Calculated properties

RuH$_2$(PF$_3$)* → RuH$_2$* + PF$_3$* on Ru(0001) by rev-vdW-DF2 (remark: this method missed its lab check; an earlier saddle may be higher) => E$_a$ from the adsorbed reactant 0.14 eV
Si(CH$_3$)$_2$(OC(CH$_3$)(CHC(CH$_3$)(O)))* → acac* + Si(CH$_3$)$_2$* on Mo(110), acac: acetylacetonate by rev-vdW-DF2 (remark: this method missed its lab check) => E$_a$ from the adsorbed reactant 0.10 eV